{"formula": "cubic Y2O3", "case": "Hf atom occupying an Y lattice site, on Y bonded to 6 O at 2.28 Å on average, magnetization 0 μB per cell at charge +1 and 1 μB per cell at charge 0, not the lowest-energy form at charge +1", "xc": "HISS", "remark": "such values missed their lab check", "relaxation energy (charge +1, from the geometry of charge 0) [eV]": 1.41, "Huang Rhys factor (charge +1, from the geometry of charge 0)": 36, "effective phonon energy (charge +1, along the +1/0 configuration coordinate) [meV]": 34, "effective phonon energy (charge 0, along the +1/0 configuration coordinate) [meV]": 34}
{"formula": "amorphous In-Ga-O with In:Ga = 1:2", "case": "O atom (bonded to 1 In and 2 Ga; 3.64 Å from the defect) at an O vacancy (charge +2; the missing O was bonded to 1 In and 2 Ga; nearest metals Ga at 1.7 Å, Ga at 2.0 Å, In at 2.5 Å, Ga at 3.0 Å and Ga at 3.0 Å)", "xc": "LAK on r2SCAN geometries", "remark": "such values missed their lab check; a learned potential made the glass", "quadrupole coupling C_Q of ¹⁷O [MHz]": 4.34}